DFT results

Q: What does HSE06 (relaxed in HSE06) give for interstitial H in amorphous In-Ga-Sn-O with an In:Ga:Sn atomic ratio of 4:1:1 (site average) (remark: a learned potential made the glass; not checked against measurements; leaves out levels buried in the valence band, so may be too shallow; some of its traps are shallow in r2SCAN, and may ionise in a larger cell)?
A: The εKS − ε_CBM for the occupied defect state, charge -1, hydroxyl with two trapped electrons beside it is -0.87 eV.

Task: estimate the rev-vdW-DF2 with spin-orbit coupling result for a bilayer of α-In2Se3-type Al2Se3 (fourfold side down) in AbBcA BaAcB stacking (stacking notation starts at the bottom, capitals mark anions) (remark: not checked against measurements; rough, as the gap is nearly or fully closed).
Answer: Ev(Γ) vs. top-surface vacuum level -6.570 eV, VBM weight on layer 1 from the bottom 0.00 %, VBM weight on layer 2 from the bottom 100 %, EC(M) − E_vac,top -6.508 eV, wavefunction weight on layer 1 from the bottom at the conduction band edge Ec 98 % and wavefunction weight on layer 2 from the bottom at the conduction band edge Ec 2 %

Task: estimate the transition-state theory on HSE06//r²SCAN+rVV10 with r²SCAN+rVV10's prefactor result for a single Fe adatom supported on a WS2 monolayer sheet (remark: the same calculation in r2SCAN+rVV10 missed its lab check on barriers; assumes that the spin changes freely along the path).
Answer: per-path rate constant for hopping in the lowest-barrier direction at 25 °C 870 s⁻¹, per-path rate constant for hopping in the lowest-barrier direction at 100 °C 85000 s⁻¹, per-path rate constant for hopping in the lowest-barrier direction at 250 °C 1.6e+07 s⁻¹ and per-path rate constant for hopping in the lowest-barrier direction at 400 °C 2.9e+08 s⁻¹

Task: estimate the harmonic transition-state theory on optB88-vdW//rev-vdW-DF2 result for the step CH3CH2OH* → CH3CHOH* + H* on COD-precovered Ru(0001) (1.3 COD/nm²) (1.59 nm² cell, cod: 1,5-cyclooctadiene) (remark: the same calculation in rev-vdW-DF2 missed its lab check on clean surfaces' barriers; any barrier to entering the layer is left out).
Answer: log10 of the reactive sticking probability at 300 °C, assuming no blocking by the layer -5.0

Task: estimate the DFT (r2SCAN) result for a self-supporting film (orientation (10-10), thickness 0.83 nm) of Al3Ir [P63/mmc] (7 atomic planes, both outermost planes Al, [1-210] transport at 300 K) (remark: not checked against measurements).
Answer: conductance per unit width in the ballistic limit (Fermi energy shifted by -0.2 eV) 4.51 G₀/nm, conductance per unit width in the ballistic limit (Fermi energy shifted by -0.1 eV) 4.34 G₀/nm, conductance per unit width in the ballistic limit (Fermi energy shifted by +0.1 eV) 3.10 G₀/nm and conductance per unit width in the ballistic limit (Fermi energy shifted by +0.2 eV) 3.26 G₀/nm

Task: estimate the ωB97M-V//ωB97X-D3(BJ) result for the gas-phase protolysis NbH3Cp2 + CH3OH → NbH3(CH3O)Cp + CpH.
Answer: κ_Eckart (highest TS, 100 °C) 2.2, κ_Eckart (highest TS, 200 °C) 1.6, κ_Eckart (highest TS, 300 °C) 1.4 and κ_Eckart (highest TS, 400 °C) 1.3

Q: What does DFT (r2SCAN) give for the 12 non-hydroxyl O atoms (those within 4 Å of the defect) at interstitial H (charge +1; as a hydroxyl; nearest metals Ga at 2.5 Å, In at 2.9 Å, In at 2.9 Å, Ga at 3.0 Å and Ga at 3.2 Å) in amorphous In-Ga-O with In:Ga = 1:2 (remark: not checked against measurements; a learned potential made the glass; the structure isn't a minimum in HSE06; without the cell's charged background, about 0.2 eV higher per unit of positive charge)?
A: The mean O 1s ΔBE (initial state, same atoms, defective minus defect-free) is 0.01 eV.

Task: estimate the DFT-PBEsol result for diffusion of the pair of substitutional Ta and a vacancy on Si sites along the (112)[1-10] symmetric tilt grain boundary in C11b MoSi2 (remark: not checked against measurements).
Answer: segregation energy relative to the same defect in bulk MoSi2 (negative = favourable) -2.83 eV

Q: What does DFT (r2SCAN) give for Na_Cu in Cu2O [Pn-3m] (ground-state configuration in each charge state) (remark: not checked against measurements)?
A: The V_rel (q = 0) is 7.6 Å³, the slope of the defect formation energy versus biaxial strain in the (001) plane (tensile positive) for charge state 0 is -15 meV/%, the dE_f/dε for uniaxial stress ∥ [110] (ε > 0 in tension, q = 0, min. over orientations) is -11 meV/% and the highest slope of formation energy vs. tensile strain among defect orientations, uniaxial stress along [110], charge 0 is 4 meV/%.

Q: What does HSE06 (partly with r²SCAN force constants) + T-matrix and Boltzmann transport give for Cl_O in α-Ga2O3 [R-3c] (defects of charge +1 at 1×10²⁰ cm⁻³, no scattering by free electrons or holes, mean over crystal directions) (remark: the same calculation in r2SCAN missed its lab check on dopants that give free carriers; the defect's scattering is probably a little low)?
A: The κ_lat at 300 K with boundary scattering (L = 20 nm) is 5.25 W/mK, the κ_lat at 300 K with boundary scattering (L = 100 nm) is 7.82 W/mK and the κ_lat at 300 K with boundary scattering (L = 1000 nm) is 11.3 W/mK.

Task: estimate the RPBE//rev-vdW-DF2 result for N2H4(ads) → NH2NH(ads) + H(ads) on Mo(321) at an I precoverage of 6.3 nm⁻² (1.11 nm² surface supercell) (remark: the barrier may be too high, as the path starts above the reactants' lowest state).
Answer: reaction barrier measured from the adsorbed reactant 0.82 eV, Ea of the reverse step, with the products adsorbed apart as the reference 1.37 eV and ΔEa,app (covered − clean), with gas-phase reference states 0.68 eV

Q: What does LAK on r²SCAN geometries give for an O atom (bonded to 1 Ga and 2 Zn; 1.85 Å from the defect) at interstitial H (charge +1; as a hydroxyl; nearest metals Ga at 2.4 Å, Ga at 2.4 Å, Zn at 2.5 Å, Zn at 2.6 Å and Zn at 2.9 Å) in amorphous Ga-Zn oxide (Ga:Zn = 1:1) (remark: such values missed their lab check; a learned potential made the glass; the sign means little, as η is near 1)?
A: The electric quadrupole coupling constant C_Q of the O-17 nucleus is -4.19 MHz.